According to BLYP, Mg3AlGaO6 (R3m) has a formation energy of -2.65 eV per atom.

According to RPA@r2SCAN, Sc2TeSe (P-6m2) has a formation energy of -1.49 eV per atom.

At the PET-OMat-S (machine-learned potential) level, HfAu2Cu (P4/mmm) shows a formation energy of -0.33 eV per atom.

At the SevenNet-0 (machine-learned potential) level, Sr2ZnCdO2S2 (Cm) shows a formation energy of -1.75 eV per atom.